DFT results

WNi₃ intermetallic in Pm3̄n; r2SCAN meta-GGA; a-axis length 4.549 Å; density 12.70 g/cm3; average nearest-neighbour interatomic distance 2.342 Å
ordered Hg₀.₆Zn₀.₄S in R3m; HSE06 hybrid DFT; a-axis length 4.035 Å; length of lattice vector c 50.05 Å; density 6.303 g/cm3; average nearest-neighbour interatomic distance 2.445 Å; d_min(S–first shell) 2.336 Å; longest S–X distance (X = first-shell neighbor) 2.541 Å
Ag₃BGa₂O₁₂Zn₆ in I222; r2SCAN meta-GGA; a-axis length 4.822 Å; unit cell dimension b 8.236 Å; length of lattice vector c 14.35 Å; density 6.166 g/cm3; average nearest-neighbour interatomic distance 1.866 Å; d_min(Zn–first shell) 1.982 Å
CHf₂Mn₂Si₂ in I4/mmm, FM spin arrangement; DFT (PBEsol); a-axis length 3.748 Å; length of lattice vector c 13.27 Å; density 9.532 g/cm3; average nearest-neighbour interatomic distance 2.163 Å
Be₄MgSSe₄ in R3m; r2SCAN meta-GGA; a-axis length 3.704 Å; length of lattice vector c 46.14 Å; density 3.710 g/cm3; average nearest-neighbour interatomic distance 2.224 Å; d_min(Mg–first shell) 2.443 Å; longest Mg–X distance (X = first-shell neighbor) 2.567 Å
C₄H₆Cl₁₀Ge₄ in P1̄, uniaxial strain ∥ [010]: -1%; HSE06+D3; a-axis length 6.398 Å; unit cell dimension b 8.469 Å; length of lattice vector c 9.347 Å; density 2.356 g/cm3; average nearest-neighbour interatomic distance 1.669 Å; d_min(C–first shell) 1.093 Å
calcium magnesium molybdenum nitride (CaMgMo₂N₆) in P1, +2% equibiaxial strain in (010); r2SCAN meta-GGA; a-axis length 3.511 Å; unit cell dimension b 5.649 Å; length of lattice vector c 7.544 Å; density 3.946 g/cm3; average nearest-neighbour interatomic distance 1.824 Å; d_min(Ca–first shell) 2.397 Å
Ta2W3Mo2 in R-3m, -1% biaxial strain in the (0001) plane; r2SCAN meta-GGA; a-axis length 4.462 Å; length of lattice vector c 19.70 Å; density 16.22 g/cm3; average nearest-neighbour interatomic distance 2.726 Å; d_min(Ta–first shell) 2.727 Å; longest Ta–X distance (X = first-shell neighbor) 3.185 Å
Pt₇Ni₂ intermetallic in P3̄1m, NSP calculation; DFT (PBEsol); a-axis length 4.714 Å; length of lattice vector c 6.605 Å; density 19.37 g/cm3; average nearest-neighbour interatomic distance 2.648 Å
molybdenum rhenium telluride (MoReTe₄) in Pmmn; rev-vdW-DF2; a-axis length 3.423 Å; unit cell dimension b 14.48 Å; length of lattice vector c 6.199 Å; density 8.564 g/cm3; average nearest-neighbour interatomic distance 2.701 Å
F₆Te in Im3̄m, at 6 GPa; HSE06+D3; a-axis length 5.876 Å; density 3.954 g/cm3; average nearest-neighbour interatomic distance 1.812 Å; mean distance between the tellurium site and the 6 closest atoms 1.812 Å; vs measured: F6Te (phase not stated) at ambient pressure: density 4.006 g/cm³ (82 K)
LaAgIn₅ intermetallic in P4/mmm, -2.25% equibiaxial strain in (001); r2SCAN meta-GGA; a-axis length 4.764 Å; length of lattice vector c 7.810 Å; density 7.689 g/cm3; average nearest-neighbour interatomic distance 2.992 Å; d_min(Ag–first shell) 2.856 Å; longest Ag–X distance (X = first-shell neighbor) 2.856 Å
Ba2CaWO6 in C2/m; DFT (PBEsol); a-axis length 10.22 Å; unit cell dimension b 5.896 Å; length of lattice vector c 5.949 Å; density 6.756 g/cm3; average nearest-neighbour interatomic distance 2.117 Å; lattice angle β of the conventional cell 125.4 deg
tetradymite (Bi2Te2S) in R-3m; HSE06+D3; a-axis length 4.236 Å; length of lattice vector c 30.24 Å; density 7.477 g/cm3; average nearest-neighbour interatomic distance 3.003 Å; vs measured: a = 4.238, c = 29.589 Å (tetradymite), density 7.237 g/cm³ (tetradymite, natural mineral)
Mg₂Pb₂SSe₃ in P4mm; HSE06 hybrid DFT; a-axis length 4.147 Å; length of lattice vector c 11.50 Å; density 6.144 g/cm3; average nearest-neighbour interatomic distance 2.675 Å; d_min(S–first shell) 2.519 Å; longest S–X distance (X = first-shell neighbor) 2.519 Å
Ag₂Cl₂I₂Mg in I4/mmm, at 1.5 GPa; HSE06 hybrid DFT; a-axis length 4.630 Å; density 4.945 g/cm3; average nearest-neighbour interatomic distance 2.644 Å; mean distance between the silver site and the 9 closest atoms 3.428 Å